Calculated properties

When Ca6NiPd2In3 (space group Cmmm, no. 65) is calculated with GGA-PBEsol, the vL (polycrystal) is 3.960 km s⁻¹, the isotropic aggregate VS is 2.163 km s⁻¹ and the elastic Debye temperature θD is 250.0 K.
When Ta2MoCN2 (space group Pm, no. 6) is calculated with GGA-PBEsol, the vL (polycrystal) is 6.642 km s⁻¹, the isotropic aggregate VS is 3.733 km s⁻¹ and the elastic Debye temperature θD is 553.9 K.
We ran PET-OMat-S (machine-learned potential) on LiTaRuGe (space group F-43m, no. 216) and found that its vL (polycrystal) is 5.202 km s⁻¹, its isotropic aggregate VS is 2.833 km s⁻¹ and its elastic Debye temperature θD is 387.5 K.
When CaLaCdCu (space group F-43m, no. 216) is calculated with PET-OMAD-S (machine-learned potential), the vL (polycrystal) is 3.584 km s⁻¹, the isotropic aggregate VS is 1.832 km s⁻¹ and the elastic Debye temperature θD is 208.2 K.
We ran MACE-MPA-0 (machine-learned potential) on MgZr3As (space group Pm-3m, no. 221) and found that its vL (polycrystal) is 4.980 km s⁻¹, its isotropic aggregate VS is 2.484 km s⁻¹ and its elastic Debye temperature θD is 281.5 K.
When GaAl4BP6 (space group Cm) is calculated with GGA-PBEsol, the vL (polycrystal) is 7.624 km s⁻¹, the isotropic aggregate VS is 4.292 km s⁻¹ and the elastic Debye temperature θD is 534.9 K.
We ran GGA-PBEsol on Ca2ThTeS3 (space group Amm2, no. 38) and found that its vL (polycrystal) is 3.921 km s⁻¹, its isotropic aggregate VS is 2.248 km s⁻¹ and its elastic Debye temperature θD is 245.4 K.
When Mn2Fe2PdCo (space group P2/m, no. 10) is calculated with GGA-PBEsol (remark: doubtful), the vL (polycrystal) is 5.843 km s⁻¹, the isotropic aggregate VS is 3.734 km s⁻¹ and the elastic Debye temperature θD is 548.8 K.